Computed values

With r2SCAN, we obtain for Cs2Cu2TiSe4 in P42/mcm an enthalpy of formation of -1.14 eV atom⁻¹.
With r2SCAN, we obtain for Y2Cu2In in P4/mbm an enthalpy of formation of -0.43 eV atom⁻¹.